{"formula": "AlGa2NAs2", "sg": "Imm2", "case": "+1.5% uniaxial strain along [100]", "xc": "r2SCAN meta-GGA", "energy relative to the unstrained structure [meV per atom]": 2.105, "axial stress under uniaxial loading (tensile positive) [GPa]": 2.485}